Simulation summary

We ran LAK on r2SCAN geometries on an O atom (bonded to 1 Ga and 2 Zn; 3.01 Å from the defect) at an O vacancy holding one H (charge -1; as H on metal; the missing O was bonded to 1 Ga and 2 Zn; nearest metals Zn at 1.2 Å, Zn at 1.8 Å, Ga at 1.9 Å, Zn at 3.3 Å and Ga at 3.8 Å) in low-density non-crystalline InGaZnO4 (mass density 5.53 g/cm³) (remark: such values missed their lab check; a learned potential made the glass; it may ionize in a larger cell; metals trap two of the electrons, and in HSE06 such forms are almost never as stable as charge +1) and found that its NQCC C_Q for ¹⁷O is 5.05 MHz.
We ran rev-vdW-DF2 on iodine-assisted abstraction BH3* + I* → BH2* + HI* on Mo(110) precovered with 6.2 I per nm² (slab cell with a surface area of 1.12 nm²) (remark: this method missed its lab check on clean surfaces' barriers; the barrier may be too high, as the path starts above the reactants' lowest state) and found that its transition-state energy relative to the separately adsorbed reactants is 2.12 eV and its reverse E_a relative to isolated adsorbed products is 0.36 eV.
We ran r2SCAN+rVV10//rev-vdW-DF2 on SiH3SiH2SiH2 on Co/Si-terminated CoSi(100) with preadsorbed acac (2.6 nm⁻²) (1.56 nm² cell, acac: acetylacetonate) (remark: the same calculation in rev-vdW-DF2 missed its lab check on clean surfaces; the slab's lower magnetic state isn't used) and found that its ΔE_f [SiH4(g)/H2(g) reference] is -1.51 eV.
We ran r2SCAN molecular dynamics on the recoil ejection of F from the surface of (110)-oriented aluminum with 8.9 × 10¹⁴ fluorine atoms/cm² added to its bare surface (single recoil event of 8.492 eV, outermost F knocked outward at 0° to the surface normal, 1 F-Al bond to the substrate, 0.90 nm² supercell at 0 K) and found that its max. F restoring force is 4.55 eV/Å, its height of the F atom above its initial position when the force peaks is 0.62 Å, its exit angle relative to the surface normal as the fluorine breaks free is 24 deg, its kinetic energy of F parallel to the surface at the moment of escape is 0.20 eV, its kinetic energy E_k of the slab as the fluorine atom comes free of the surface is 0.63 eV and its largest substrate-atom displacement u_max at the instant the emitted F gets clear is 0.48 Å.
When a W atom (in Cl3W; bonded to 3 Cl, and to 4 W of the surface) of the adsorbed product of the step WCl4* → WCl3* + Cl* (earlier: WCl5 dissociates at its bond to Cl) on bare W(110) (coverage 0.88 per nm²) is calculated with r2SCAN+rVV10 (remark: the product may have lower forms), the shortest W-Cl bond distance is 2.37 Å, the longest W–Cl bond length is 2.55 Å, the shortest bond length W-W (to the surface) is 2.52 Å, the longest bond length W-W (to the surface) is 3.31 Å and the vertical position with respect to the top non-H surface atom prior to adsorption is 2.0 Å.
We ran PBEsol ΔSCF on r2SCAN geometries on a defect pair of a Mg substitutional on Hf and a Ti substitutional on Hf in monoclinic hafnium oxide (charge 0, atom: O with 1 O at 1.49 Å, 1 Mg at 2.05 Å and 1 Hf at 2.19 Å, 2.0 Å from the defect) (remark: such values missed their lab check; less sure, as charge may have moved towards the hole) and found that its oxygen 1s core-electron binding energy minus its value at the same site in the defect-free lattice is 1.94 eV and its O 1s core-level binding energy shift relative to the average over O sites in the perfect crystal is 1.70 eV.
We ran harmonic transition-state theory on rev-vdW-DF2 on the reaction Ir(C2H4)2(acac)* + H* → Ir(C2H4)2* + Hacac* on Ir(211) (Hacac: acetylacetone (enol), acac: acetylacetonate) (remark: this method missed its lab check on barriers; DFT didn't follow the whole path) and found that its log10 of the forward rate constant in s⁻¹ at 200 °C, per site at unit coverages is 4.3, its log10 of the forward rate constant in s⁻¹ at 300 °C, per site at unit coverages is 5.9, its log10 of the forward rate constant in s⁻¹ at 400 °C, per site at unit coverages is 7.0 and its 300 °C reverse rate constant per site at unit coverages, log10(k/s⁻¹) is -8.7.
We ran r2SCAN on an In atom (bonded to 5 O; 3.76 Å from the defect) at interstitial H (charge -1; as H on metal; nearest metals In at 1.7 Å, In at 2.0 Å, In at 3.0 Å, In at 3.3 Å and In at 3.4 Å) in amorphous InGaO_x (In/Ga = 3/1) (remark: such values missed their lab check, which had only other elements; a learned potential made the glass; usually not the lowest form at this charge) and found that its ¹¹⁵In C_Q is 202 MHz and its η_Q is 0.60.
When one impact of a neutral 25 eV Ar atom on Si(110) surface with every top-layer atom capped by a single H (at normal incidence onto a 0 K slab, aimed 0.1 Å from the highest Si, flight line 0.91 Å from H (height 1.2 Å above the top) and 0.10 Å from Si (at the top)) is calculated with r2SCAN+rVV10 on r2SCAN geometries (remark: not checked against measurements; one trajectory, not a mean), the net energy change of the relaxed slab plus any departed species at rest, relative to the pristine slab and the free projectile is 4.58 eV.
When the gas-phase ion-pair formation e⁻ + PH(NEt2)2 → PH(NEt2)⁻ + NEt2⁺ (rearranged) + e⁻ is calculated with PBE0-D3(BJ)//ωB97X-D3(BJ) (remark: not checked against measurements), the thermochemical reaction threshold ΔE(0 K) is 7.17 eV.
We ran r2SCAN on an O atom (bonded to 1 In, 1 Ga and 1 Zn; 3.40 Å from the defect) at interstitial H (charge -1; as H on metal; nearest metals In at 1.9 Å, Ga at 1.9 Å, Zn at 2.6 Å, Ga at 2.8 Å and Zn at 3.1 Å) in amorphous In-Ga-Zn oxide (In:Ga:Zn = 1:4:1) (remark: not checked against measurements; a learned potential made the glass; usually not the lowest form at this charge; includes a lasting rearrangement of the glass; without the cell's charged background, about 0.2 eV higher per unit of positive charge; with the core hole its sign may differ) and found that its initial-state oxygen 1s core-electron binding energy minus its mean value in the film without defects is -0.29 eV and its initial-state O 1s core-level binding energy shift relative to the same atom in the defect-free structure is 0.09 eV.
When H in place of one Al atom 5.7 Å below the Al-terminated NiAl(100) surface (H sits at the side of the vacancy, whose formation is included) is calculated with rev-vdW-DF2 (remark: this method missed its lab check on pure metals; the clean slab may be magnetic), the H-for-Al substitution energy vs. ½ H2(g) and bulk Al is 2.60 eV.